First-principles data

formula & method & remark & electronic reaction energy ΔE$_{r}$ [eV] & reaction Gibbs energy at 200 °C with all gaseous species at partial pressures of 1 bar [eV] & reaction Gibbs energy at 300 °C with all gaseous species at partial pressures of 1 bar [eV] & reaction Gibbs energy at 400 °C with all gaseous species at partial pressures of 1 bar [eV] \\
\hline
Mo(CH$_{2}$CHCH$_{2}$)$_{4}$(g) + 12 H$_{2}$O(g) → Mo(s) + 12 CO(g) + 22 H$_{2}$(g) & rev-vdW-DF2 & this method missed its lab check, putting depositions too far uphill & 19.59 & 1.62 & -1.16 & -3.98 \\